r²SCAN+SOC predicts that PdPt₃Ag₂S₆ (space group C2/m) has an E_mix (ref. Pd₂AgS₃ and Pt₂AgS₃, both P3̄m1) of -6.247 meV per atom.